Computed values

Calculations on an ordered monolayer of the amine C6H7N (R-NH2 → RNH2*, R = phenyl) on bare (111)-oriented aluminum surface (4.84 molecules per nm², 2 per cell) with rev-vdW-DF2 (remark: this kind of calculation missed its lab check; such changes were mostly too negative; a thicker slab binds a little more weakly; not every molecule is bonded to the surface) yield a Φ_coated − Φ_uncoated of -1.52 eV.